At the optB88-vdW level, LaAl5Sr4 (P4/mmm) shows a DOS within ~0.2 eV of E_F of 0.609 states/eV per atom. At the LDA (VWN) level, Ni3Ga (Fm-3m) shows a DOS within ~0.2 eV of E_F of 0.765 states/eV per atom and a ⟨v_F⟩ of 3.105 10⁵ m/s. At the WC level, HgCd3S3Se (P4/mmm) shows a DOS within ~0.2 eV of E_F of 0.170 states/eV per atom. At the vdW-DF2 level, SnTi3 (Pm-3m) (-1.6% biaxial strain in the (001) plane) (remark: doubtful: the average over energy may be far from the value at the Fermi level itself, and can even change the other way) shows a DOS within ~0.2 eV of E_F of 1.605 states/eV per atom. According to PBEsol, NbSiC2 (P63mc) has a DOS within ~0.2 eV of E_F of 0.414 states/eV per atom. According to PBEsol+SOC, PdCo2CrN (P4/mmm) has a DOS within ~0.2 eV of E_F of 1.139 states/eV per atom, a maximum atom-resolved spin moment of 1.683 μB and a maximum magnitude of the site-projected orbital moment of 0.023 μB. According to optB88-vdW, AlRhU (P-62m) (+2.25% uniaxial strain along [0001]) has a DOS within ~0.2 eV of E_F of 1.575 states/eV per atom, a spin polarisation of the electronic states near the Fermi level of 48.94 % and a maximum atom-resolved spin moment of 1.825 μB. Experimentally, unstrained AlRhU (ZrNiAl type, P-62m) has an ordered moment of 0.94 μB (for U, polarized neutron diffraction). According to r2SCAN, VS2 (vanadium disulfide) (R3m) (at 0.5 GPa) has a DOS within ~0.2 eV of E_F of 0.246 states/eV per atom, a ⟨v_F⟩ of 1.490 10⁵ m/s, a spin polarisation of the electronic states near the Fermi level of -71.24 % and a maximum atom-resolved spin moment of 1.005 μB. According to MS-B86bl, Ca5PdAg4 (P4/mmm) (+1% uniaxial strain along [100]) has a DOS within ~0.2 eV of E_F of 0.571 states/eV per atom. According to PBEsol+D3(BJ)+U, TmCsS2 (P63/mmc) has a DOS within ~0.2 eV of E_F of 1.413 states/eV per atom, a spin polarisation of the electronic states near the Fermi level of -68.22 % and a maximum atom-resolved spin moment of 1.619 μB. At the HSE06 level, PdCoSi2 (P4mm) shows a DOS within ~0.2 eV of E_F of 0.280 states/eV per atom and a ⟨v_F⟩ of 6.143 10⁵ m/s. At the PBEsol+SOC level, PbFeTi (P63/mmc) (remark: not the ground state) shows a DOS within ~0.2 eV of E_F of 1.237 states/eV per atom and a maximum magnitude of the site-projected orbital moment of 0.096 μB. At the rev-vdW-DF2 level, GeH4 (germane) (Pmma) shows a DOS within ~0.2 eV of E_F of 0.148 states/eV per atom and a relative energy vs. the P212121 polymorph of 145.1 meV per atom. At the BEEF-vdW level, Pd3AuY2 (P4mm) (remark: doubtful) shows a DOS within ~0.2 eV of E_F of 0.417 states/eV per atom. According to r2SCAN, PtFr2F5 (P4/mmm) has a DOS within ~0.2 eV of E_F of 0.062 states/eV per atom. At the LDA level, Cu3Ag4Co (P3m1) (-1.5% biaxial strain in the (10-10) plane) shows a DOS within ~0.2 eV of E_F of 0.552 states/eV per atom, a spin polarisation of the electronic states near the Fermi level of -47.38 % and a maximum atom-resolved spin moment of 1.711 μB. At the BEEF-vdW level, ZnCa3O (Pm-3m) shows a DOS within ~0.2 eV of E_F of 0.620 states/eV per atom, an isotropic shear modulus μ (Hill approximation) of 30.38 GPa, an aggregate Young's modulus Y (VRH) of 73.94 GPa, an elastic stiffness constant C11 of 71.42 GPa, an elastic stiffness constant C12 of 29.59 GPa and an elastic stiffness constant C44 of 39.02 GPa. At the r2SCAN level, Pd5Ag3 (C2/m) (C2/m order with 46% unlike pairs) shows a DOS within ~0.2 eV of E_F of 0.782 states/eV per atom and an energy relative to the Imm2 ordering of -7.716 meV per atom. At the WC level, CuAg (P4/mmm) (-2.25% uniaxial strain along [110], other dimensions held) shows a DOS within ~0.2 eV of E_F of 0.284 states/eV per atom and a ⟨v_F⟩ of 10.03 10⁵ m/s. At the LDA level, AlRuCaBaO6 (F-43m) (remark: not the ground state) shows a DOS within ~0.2 eV of E_F of 0.563 states/eV per atom, a spin polarisation of the electronic states near the Fermi level of -0.82 % and a maximum atom-resolved spin moment of 0.739 μB. According to r2SCAN, In2AuTi3 (P4/mmm) (+3% biaxial strain in the (001) plane) has a DOS within ~0.2 eV of E_F of 0.882 states/eV per atom, a strain energy of 15.22 meV per atom and an average in-plane normal stress (+ tensile, − compressive) of 4.277 GPa. At the r2SCAN level, Sc3GeN (Pm-3m) (at 6 GPa) shows a DOS within ~0.2 eV of E_F of 0.526 states/eV per atom. According to AM05, ordered Sn0.875Si0.125 (Cm) has a DOS within ~0.2 eV of E_F of 0.067 states/eV per atom. At the PBEsol level, AgPtF6 (R-3) (at 12 GPa) shows a DOS within ~0.2 eV of E_F of 0.848 states/eV per atom.